Calculated properties

Q: What does r²SCAN with HSE06 band edges give for the Cu_Zr defect in HZO (HfZrO4) (Cmmm, orthorhombic) (remark: less sure for a partly filled d or f shell; a charge may not be stable; the carriers may be the host's own; the host's gap may be too narrow; this method missed its lab check)?
A: The transition level above valence band (+3/+2) is 0.16 eV and the transition level below conduction band (+3/+2) is 5.13 eV.

Q: What does HISS give for self-trapped holes (a peroxide at charge +2) in amorphous In-Ga-Zn oxide (In:Ga:Zn = 2:1:2) (on atoms within a few Å of an O site at the top of the valence band, originally bonded to Zn at 1.91 Å, Zn at 1.95 Å, In at 2.04 Å, Zn at 2.22 Å) (remark: a learned potential made the glass; not checked against measurements, and a related check on crystals missed; a single hole may be bound too weakly; one site in one model)?
A: The transition level above valence band (+2/+1) is 1.37 eV.

Task: estimate the HSE result for the (Ti_Ga + Zn_Ga) complex in monoclinic gallium(III) oxide (minimum-energy configuration at every charge state) (remark: its two charges lie on unlike sites or axes; not checked against measurements).
Answer: transition level above valence band (0/-1) 4.06 eV, pressure coefficient of the transition level's height above the valence band (0/-1) 11 meV/GPa and pressure coefficient of the transition level's depth below the conduction band (0/-1) 36 meV/GPa

Task: estimate the r²SCAN+rVV10 result for NO adsorbed on Si0.5Ge0.5(100)-(2×1), with one Cl on each dimer atom (coverage 0.82 per nm², intact) (remark: the gap nearly closes, so it's sensitive to the cell and method; one random arrangement of the alloy; at best metastable, as a reacted form is lower in r2SCAN+rVV10).
Answer: deformation energy of the surface 0.04 eV, deformation energy of the adsorbate 0.00 eV, interaction energy of the deformed adsorbate and surface -0.17 eV, nonlocal dispersion term of the adsorption energy -0.11 eV, zero-point energy change on adsorption 0.02 eV and highest harmonic wavenumber of the adsorbate 1892 cm-1

Q: What does r²SCAN+rVV10 give for the reaction S-S + H2 → S-H + H-S of one molecule with one S-S bond in amorphous GeS2 (at one 2.06 Å bond picked for a low transition state, for a low product and as typical, with the attacked S bonded to 1 S and 1 Ge, and the leaving S to 1 S and 1 Ge at an angle of 101° to the bond) (remark: this method missed its lab check on reaction energies; a learned potential made the glass)?
A: The reaction energy (from the free gas and the empty glass, negative if favourable) is -1.18 eV.

Q: What does r²SCAN on PBEsol geometries give for site-exchange disorder in Al3Y intermetallic (P63/mmc, hexagonal) (LRO parameter 0.75, ordered = 1, random = 0) (remark: the lattice partly rebuilt itself on relaxing)?
A: The density of states at the Fermi level is 0.40 states/(eV atom) and the energy above the perfect crystal is 0.147 eV/atom.

Task: estimate the r²SCAN+rVV10 result for a Cl atom (bonded to Hf; accepting 2 H bonds from O) of intact adsorbed HfCl4 on hydroxyl-terminated monoclinic HfO2 (-111) (terminal OH: 2.3 nm⁻², bridging OH: 2.3 nm⁻², H2O: 2.3 nm⁻²) (at a coverage of 0.76/nm²) (remark: a bond of the surface opens).
Answer: bond length Cl-Hf 2.43 Å, shortest hydrogen-bond length from H to its acceptor (accepted from O) 2.12 Å and height above the adsorbate-free surface's top heavy atom 0.9 Å

Task: estimate the RPBE//rev-vdW-DF2 result for the reaction CO2* → CO* + O* on Si-terminated HfSi(210) (axes b < c < a).
Answer: activation barrier from the adsorbed reactant 1.10 eV and energy of the transition state relative to the gas-phase reactant 0.52 eV

Q: What does r²SCAN ΔSCF on r²SCAN+rVV10 geometries give for a surface Al atom (bonded to 5 O, and to Cl of the adsorbate; 1.6 Å below the adsorbate-free surface's top heavy atom) beside reacted HCl (split into Cl (on Al) and H (on O)) on hydroxylated (1-102) surface of α-Al2O3 with OH coverages of 4.1 nm⁻² (terminal) and 4.1 nm⁻² (bridging) (at a coverage of 0.82/nm²) (remark: its lab check passed, but had no case like this; other products may be lower)?
A: The core-level Al 2p3/2 binding-energy shift (relative to the substrate's own line) is 0.44 eV, the initial-state part of the Al 2p3/2 shift (relative to the substrate's own line) is 0.33 eV and the final-state (screening) part of the Al 2p3/2 shift (relative to the substrate's own line) is 0.11 eV.

Q: What does GGA-PBEsol give for TiSi2 (P6222) (C40 structure, in shear on (11-21) along [-12-1-3], other stresses relaxed)?
A: The true shear stress (at 1.4% shear strain) is 1.65 GPa, the true shear stress (at 3.5% shear strain) is 4.07 GPa, the true shear stress (at 7% shear strain) is 7.79 GPa, the true shear stress (at 10.5% shear strain) is 10.7 GPa, the true shear stress (at 14% shear strain) is 12.5 GPa and the true shear stress (at 17.5% shear strain) is 13.7 GPa.

Task: estimate the GGA-PBEsol result for CaO in the rock-salt structure with Sr occupying 4 of the 16 Ca sites in the cell (one quasi-random cell, stress-free, space group Fmm2, pseudocubic axes a ≤ b ≤ c) (remark: the same calculation in r2SCAN+rVV10 missed its lab check).
Answer: soft-mode frequency along a 213 cm-1, soft-mode frequency along b 213 cm-1, soft-mode frequency along c 213 cm-1, soft-mode share of the ionic permittivity along a 0.25, soft-mode share of the ionic permittivity along b 0.25 and soft-mode share of the ionic permittivity along c 0.63

Task: estimate the RPBE ΔSCF on r²SCAN+rVV10 geometries result for an O atom (bonded to C, and to Mo of the surface) of intact adsorbed Cr(CO)6 on pristine molybdenum (110) substrate (at a coverage of 0.89/nm²) (remark: its lab check passed, but had no case like this).
Answer: core-level O 1s binding energy (from the Fermi level, calibrated to one measured line) 530.58 eV

Task: estimate the GGA-PBEsol result for the Ta_i defect in β-silicon carbide (minimum-energy geometry along the jump path) (remark: not checked against measurements).
Answer: lowest principal value of the elastic dipole (positive if it expands the crystal) (charge +4, Fermi level at the valence band top) 23.3 eV, middle principal value of the elastic dipole (positive if it expands the crystal) (charge +4, Fermi level at the valence band top) 23.9 eV and highest principal value of the elastic dipole (positive if it expands the crystal) (charge +4, Fermi level at the valence band top) 24.7 eV

Task: estimate the G0W0@ωB97X-D3(BJ)//ωB97X-D3(BJ) result for gaseous PdCl2(cod) (name: dichloro(1,5-cyclooctadiene)palladium) (remark: not checked against measurements).
Answer: binding energy of occupied level 25 (counted from the highest, with levels of like energy grouped) 23.0 eV, binding energy of occupied level 26 (counted from the highest, with levels of like energy grouped) 23.3 eV, binding energy of occupied level 27 (counted from the highest, with levels of like energy grouped) 25.7 eV and binding energy of occupied level 28 (counted from the highest, with levels of like energy grouped) 27.2 eV

Task: estimate the rev-vdW-DF2//r²SCAN+rVV10 result for the ligand transfer F* + TiCl4 → Cl* + TiFCl3, which hands Cl to a top Ca atom (originally bonded to 7 F) on CaF2(111) (1.52 nm² supercell) (remark: r2SCAN+rVV10 missed its lab check on barriers; a higher saddle may lie on the way).
Answer: activation barrier (from the adsorbed state) 0.75 eV, transition-state energy (relative to the separated reactants) -0.09 eV and reverse barrier (from the adsorbed products) 1.04 eV

Q: What does r²SCAN on r²SCAN+rVV10 geometries give for a Si atom (in SiH3; bonded to 3 H, and to Si of the surface) of the adsorbed product of the step Si-H* + SiH3(NiPr2) → Si-SiH3* + HNiPr2 on Si(110), with one H on each top Si atom (coverage 0.80 per nm²) (remark: the product may have lower forms)?
A: The Bader charge of Si (ground state) is 1.93 e, the Bader charge of Si (with the core hole, counting its charge) is 0.83 e and the adsorbate's gain of Bader electrons with the core hole (which overstates the charge transfer) is 0.85.

Task: estimate the HSE06 ΔSCF result for a Si atom (bonded to 3 Si at 2.36 to 2.37 Å; 0.0 Å from the defect's centre; 0.6 Å into the Si from the interface) at a Si dangling bond (backed by three Si, a centre of the Pb family) (charge -1; 0.6 Å into the Si from the interface) in a stack of Si(111)–SiO2 interface model 2 (remark: atoms' shifts narrowly missed their lab check; one small model of the interface; the frozen core made Si's shifts 12% too large in test molecules).
Answer: core-level Si 2p binding-energy shift (relative to the same atom without the defect) -1.51 eV

Task: estimate the r²SCAN-D4/SMD//B3LYP-D4 with 12 explicit outer waters result for the aqueous half-reaction [Sn(C2O4)(OH)3(H2O)]⁻ + 2 H⁺ + 2 e⁻ ⇌ [Sn(C2O4)(OH)(H2O)]⁻ + 2 H2O (ligand, in any protonation state: oxalate) (remark: the method's mean absolute error on like measurements is 0.30 V).
Answer: standard reduction potential vs SHE 0.05 V

Q: What does HSE give for the (B_Si + Y_Hf) complex in zircon-type hafnium silicate (minimum-energy configuration at every charge state) (remark: not checked against measurements)?
A: The transition level above valence band (0/-1) is 1.55 eV, the pressure coefficient of the transition level's height above the valence band (0/-1) is -18 meV/GPa and the pressure coefficient of the transition level's depth below the conduction band (0/-1) is 43 meV/GPa.

Task: estimate the HSE06 on r²SCAN+rVV10 geometries result for Si-substituted wurtzite Al0.75Sc0.25N (cation-site fraction 6.25%) with compensating cation vacancies (cation-site fraction 2.08%) (-2% biaxially strained (0001) film, disorder represented by a single Al32Sc12Si3N48 SQS, concerted polarization flip through the flat-layered hexagonal structure).
Answer: calculated band gap (at the transition state) 3.16 eV

Q: What does r²SCAN+rVV10 give for H interstitial near the interface between h-BN and monolayer WSe2 (3.3 Å into the h-BN from interface 2, bonded to 1 N at charge +1, bonded to 2 B at charge -1) (remark: one site in one model; includes a wider rearrangement of the stack; not converged with the cell's size; the same calculation in HSE06 missed its lab check)?
A: The effective correlation energy U (charge 0) is -1.36 eV.

Task: estimate the r²SCAN+rVV10 result for a surface Ta atom (bonded to H and 10 Ta, and to 2 Si of the adsorbate; 0.1 Å above the adsorbate-free surface's top heavy atom) beside reacted trisilylamine (split into H3NSi3 (on Ta) and 6 × H (on Ta)) on bare Ta(110) (coverage 0.81 per nm²) (remark: other products may be lower).
Answer: bond length Ta-H 2.03 Å, shortest bond length Ta-Ta 2.72 Å, longest bond length Ta-Ta 3.56 Å, shortest bond length Ta-Si (to the adsorbate) 2.61 Å and longest bond length Ta-Si (to the adsorbate) 2.64 Å

Task: estimate the r²SCAN ΔSCF result for the nearest metal to an H on metal at an O vacancy holding one H (charge -1; with two electrons trapped on metals) in amorphous In-Ga-Zn-O (In:Ga:Zn = 1:3:2) (remark: not checked against measurements; a learned potential made the glass; some sites may ionize in a larger cell; some sites include a lasting rearrangement of the glass; most sites are probably less stable than at charge +1).
Answer: scatter (1σ) of the core-level Ga 2p binding-energy shift (over 15 sites where that is Ga) 0.20 eV

Q: What does ωB97M-V//r²SCAN+rVV10 give for the ligand transfer F* + Sn(acac)2 → acac* + SnF(acac), which hands acac to a top Al atom (originally bonded to 4 F and 2 O) on amorphous-phase AlOF (1.39 nm² supercell) (remark: r2SCAN+rVV10 missed its lab check on barriers; a lower path may exist; crowded by its periodic images; one site of one small amorphous model; the saddle covers only part of the step; the saddle may be that of another motion; the starting site has a lower form)?
A: The transition-state energy (relative to the separated reactants) is 0.15 eV.

Q: What does LAK ΔSCF on r²SCAN geometries give for an In atom (neighbours O at 2.08, 2.11, 2.14, 2.17 and 2.21 Å; nearest metal Zn at 3.00 Å; 2.44 Å from the defect) at an O vacancy (charge +2; the missing O was bonded to 3 In and 1 Zn; nearest metals Zn at 2.2 Å, In at 2.4 Å, In at 2.5 Å, In at 2.6 Å and In at 3.0 Å) in amorphous In-Ga-Zn oxide (In:Ga:Zn = 5:1:3) (remark: not checked against measurements; a learned potential made the glass; without the cell's charged background, about 0.2 eV higher per unit of positive charge)?
A: The core-level In 3d binding-energy shift (relative to its element's mean in the defect-free film) is 0.55 eV.

Task: estimate the r²SCAN with half a core hole result for an O atom (neighbours Zn at 2.05 Å (which has 5 O), In at 2.09 Å (6 O), Zn at 2.10 Å (5 O), In at 2.13 Å (6 O)) in amorphous In-Zn-O with In:Zn = 2:1 (defect-free, melt-quenched sample 1, broadened by 1 eV, energy scale aligned to the experimental peak of ZnO) (remark: not checked against measurements; a learned potential made the glass).
Answer: peak cross-section of the O K-edge absorption (1st of 4 peaks) 1.15 Mb, peak cross-section of the O K-edge absorption (2nd of 4 peaks) 0.88 Mb, peak cross-section of the O K-edge absorption (3rd of 4 peaks) 0.84 Mb and peak cross-section of the O K-edge absorption (4th of 4 peaks) 0.86 Mb

Q: What does r²SCAN on r²SCAN+rVV10 geometries give for the reaction Si-N + CH3OH → Si-OCH3 + H-N of one molecule with one Si-N bond in amorphous SiBCN with 8% H (modelled as Si28B24N54C8H10) (at one 1.78 Å bond picked as typical, with the attacked Si bonded to 4 N, and the leaving N to 3 Si at angles of 111° and 122° to the bond) (remark: not checked against measurements; the glass is a bond-switching model; this glass's gap and easiest reactions may be those of defects)?
A: The energy of the molecule beside the bond before it reacts (relative to the free gas and the empty glass) is 1.77 eV.

Q: What does r²SCAN give for an O atom (bonded to 1 In and 2 Ga; 3.18 Å from the defect) at an O vacancy with one H 3.3 Å away (charge -1; as H on metal; the missing O was bonded to 1 In and 2 Ga; the metals nearest to the vacant site are In at 1.5 Å, Ga at 1.7 Å, Ga at 2.7 Å, Ga at 3.5 Å and In at 3.7 Å) in amorphous In-Ga oxide (In:Ga = 1:1) (remark: not checked against measurements; a learned potential made the glass; metals trap two of the electrons, and in HSE06 such forms are almost never as stable as charge +1; without the cell's charged background, about 0.2 eV higher per unit of positive charge; with the core hole its sign may differ)?
A: The initial-state O 1s binding-energy shift (relative to its element's mean in the defect-free film) is -0.17 eV and the initial-state O 1s binding-energy shift (relative to the same atom without the defect) is -0.21 eV.

Q: What does RPBE//rev-vdW-DF2 give for the reaction HCl* → Cl* + H* on Ru/Si-terminated CsCl-type RuSi(110) precovered with 3.1 Cl per nm² (supercell area of 0.97 nm²) (remark: not checked against measurements; an adsorbed state may be short-lived)?
A: The reaction energy (each species adsorbed separately) is -0.87 eV.

Q: What does RPBE on rescaled r²SCAN geometries give for a free-standing 0.64 nm diameter [001] nanowire of Ta2Si (I4/mcm) (10 atoms per repeat, as Ta6Si4) (remark: this method missed its lab check on elements' work functions; counted from a Fermi level inside its gap)?
A: The work function is 3.77 eV.

Task: estimate the r²SCAN+rVV10 result for a surface Al atom (bonded to 3 N, and to C of the adsorbate; 1.8 Å below the adsorbate-free surface's top heavy atom; one of 2 alike) beside intact adsorbed SiMe3Cl on AlN(0001), with three F for every four top Al atoms (coverage 1.00 per nm²) (remark: the slab has an unscreened polarization field; at best metastable, as a reacted form is lower; a bond of the surface opens).
Answer: shortest bond length Al-N 1.84 Å, longest bond length Al-N 1.89 Å and bond length Al-C (to the adsorbate) 2.35 Å

Q: What does RPBE//rev-vdW-DF2 give for the reaction Ta(NH2)Cp2* → TaCp2* + NH2* on N-terminated ε-TaN(10-11)?
A: The activation barrier from the adsorbed reactant is 0.89 eV.